{"formula": "Cs3SbO4", "sg": "I-43m", "xc": "AFQMC on the volume (with the RPA's size correction and r2SCAN's curve)", "AFQMC equilibrium volume [A^3/atom]": 24.99, "auxiliary-field QMC bulk modulus B [GPa]": 25}